Ba3Cl3Mg2P3Sr (Cm) by DFT-PBEsol → average distance between Ba and its 9 nearest neighbours 3.401 Å, average distance between Sr and its 9 nearest neighbours 3.358 Å
ordered Ba0.75Sr0.25Pb (Cm) by DFT-PBE → average distance between Ba and its 9 nearest neighbours 3.827 Å, average distance between Sr and its 9 nearest neighbours 3.790 Å